Simulation summary

Task: estimate the WC result for AgAl4InSe8 (P-42m, tetragonal).
Answer: ΔH_mix relative to AgIn5Se8 (P-42m) and AgAl5Se8 (P-42m) -0.063 meV per atom